Simulation summary

At the HSE06 level, TiSn3O8 in Immm shows a calculated minimum direct band gap of 3.57 eV. According to HSE06, AsPO4 in Pnma has a calculated minimum direct band gap of 6.50 eV. At the HSE06 level, Ag2HgGeSe4 in I-4 shows a calculated minimum direct band gap of 0.81 eV and a calculated SOC-corrected band gap of 0.71 eV. At the HSE06 level, the radium strontium oxide RaSrO2 in R-3m shows a calculated minimum direct band gap of 3.84 eV. According to HSE06, Mg3TeO6 in R3 has a calculated minimum direct band gap of 5.15 eV. At the r2SCAN level, Ga4GeSi3O14 in P1 (no spin) shows a calculated minimum direct band gap of 4.15 eV. At the HSE06 level, monoclinic Na3YCl6 in P21/c shows a calculated minimum direct band gap of 6.67 eV. According to HSE06, Ga2Si2O7 in C2/m has a calculated minimum direct band gap of 5.69 eV and a calculated SOC-corrected band gap of 5.69 eV.